Calculated properties

titanium dioxide (Cmcm, no. 63) by r²SCAN+U -> calculated density 2.63 g/cm^3, decomposition energy ΔE_d (compound minus competing phases) 77 meV per atom [observed: TiO2 (α): density 4.14 g/cm³]
LiCu3HfS4 (P-43m) by r2SCAN -> calculated density 4.83 g/cm^3, decomposition energy ΔE_d (compound minus competing phases) 50 meV per atom, atomization energy per atom 4.44 eV/atom
Cd2SeS (R-3m) by r²SCAN+rVV10 -> calculated density 6.55 g/cm^3, decomposition energy ΔE_d (compound minus competing phases) 57 meV per atom, atomization energy per atom 2.81 eV/atom
K8OsTa7O23N (P4mm, no. 99) by r2SCAN -> calculated density 7.03 g/cm^3, decomposition energy ΔE_d (compound minus competing phases) 40 meV per atom, atomization energy per atom 6.18 eV/atom
Ba3Ta3O10 (Cmmm, no. 65) by r2SCAN -> calculated density 7.53 g/cm^3, decomposition energy ΔE_d (compound minus competing phases) 55 meV per atom, atomization energy per atom 6.86 eV/atom, electronic DOS g(E_F) 0.19 per eV per atom
Cu2ZnSiSe2S2 (C2, no. 5) by r2SCAN -> calculated density 4.73 g/cm^3, decomposition energy ΔE_d (compound minus competing phases) 10 meV per atom, atomization energy per atom 3.69 eV/atom
Sr5Si2IF (I4/mcm, no. 140) by r2SCAN -> calculated density 3.62 g/cm^3, decomposition energy ΔE_d (compound minus competing phases) 65 meV per atom, atomization energy per atom 3.57 eV/atom
CsHf8Ta8C8P4Se8 (P-6m2) by r2SCAN -> calculated density 9.11 g/cm^3, decomposition energy ΔE_d (compound minus competing phases) 93 meV per atom, atomization energy per atom 6.77 eV/atom, electronic DOS g(E_F) 0.28 per eV per atom
YSc5N6 (C2/m) by r2SCAN -> calculated density 4.61 g/cm^3, decomposition energy ΔE_d (compound minus competing phases) 39 meV per atom, atomization energy per atom 6.52 eV/atom
Ta7Se4S9 (R3, no. 146) by r²SCAN+rVV10 -> calculated density 8.02 g/cm^3, decomposition energy ΔE_d (compound minus competing phases) 2 meV per atom, atomization energy per atom 6.00 eV/atom, electronic DOS g(E_F) 0.31 per eV per atom
Mn4VN5 (I-4, no. 82) by r2SCAN -> calculated density 5.03 g/cm^3, decomposition energy ΔE_d (compound minus competing phases) 67 meV per atom, atomization energy per atom 4.83 eV/atom
FePt2Zn (P4/mmm, no. 123) by r2SCAN -> calculated density 15.12 g/cm^3, decomposition energy ΔE_d (compound minus competing phases) 2 meV per atom, atomization energy per atom 4.86 eV/atom, electronic DOS g(E_F) 0.39 per eV per atom
gadolinium molybdate (Ia-3d, no. 230) by r2SCAN -> calculated density 3.96 g/cm^3, decomposition energy ΔE_d (compound minus competing phases) 55 meV per atom, atomization energy per atom 6.12 eV/atom [observed: Gd2Mo3O12 (phase not stated): density 4.6 g/cm³]
arsenic trioxide (P21, no. 4) by r²SCAN+rVV10 -> calculated density 4.12 g/cm^3, decomposition energy ΔE_d (compound minus competing phases) 11 meV per atom, atomization energy per atom 4.22 eV/atom [observed: As2O3 (cubic, Fd-3m): density 3.86 g/cm³; As2O3 (arsenolite, Fd-3m): cohesive energy 4.1007 eV per atom (0 K)]
Li2GdSiN3 (C2/m, no. 12) by r2SCAN -> calculated density 4.97 g/cm^3, decomposition energy ΔE_d (compound minus competing phases) 81 meV per atom, atomization energy per atom 4.97 eV/atom
V2W4O17 (C2/m, no. 12) by r2SCAN -> calculated density 5.78 g/cm^3, decomposition energy ΔE_d (compound minus competing phases) 79 meV per atom, atomization energy per atom 6.18 eV/atom